Simulation summary

formula; space group; case; theory; result
MoSeS; P-6m2; temperature: 300, bands: hse06, carriers: holes, doping: 19; AMSET (r2SCAN's bands fitted to HSE06's, with spin-orbit coupling); "hole POP scattering rate at 300 K (undoped crystal) 1.5 per ps; p-type Seebeck coefficient S (10¹⁹ cm⁻³, 300 K, AMSET) 293 μV/K"
Ge₂SbP₃; #62; temperature: 300, carriers: holes, doping: 19; DFT-r2SCAN; "hole POP scattering rate at 300 K (undoped crystal) 8.3 per ps; hole deformation potential 2.4 eV; high-frequency dielectric constant ε∞ used in the AMSET calculation 9.7; total (electronic + ionic) dielectric constant passed to AMSET 10.6; effective polar phonon energy 32 meV"
YP5; P21/m; temperature: 300, bands: hse06, carriers: holes, doping: 19; AMSET without the carriers' screening of phonons (r2SCAN's bands fitted to HSE06's, with spin-orbit coupling); "hole POP scattering rate at 300 K (undoped crystal) 19.4 per ps; p-type Seebeck coefficient S (10¹⁹ cm⁻³, 300 K, AMSET) 255 μV/K"